UCu2O2Cl4 (#87); r2SCAN+D4; net magnetic moment μ: 0.00 μ_B/atom